Simulation summary

Calculations on the (11-23) AlGe2Si2As surface in P3m1 with r²SCAN (remark: may be polar) yield a surface energy per unit area of 1.29 J m⁻².
With r²SCAN, we obtain for the (110) surface of Ta2VB2 in P4/mbm a surface energy per unit area of 3.83 J m⁻².
Calculations on the (011) surface of Be2NOF5 in P212121 with r2SCAN+rVV10 yield a surface energy per unit area of 0.36 J m⁻².
With r²SCAN, we obtain for the (110) spinel ZnCo2S4 surface (treated as non-magnetic) a surface energy per unit area of 1.10 J m⁻².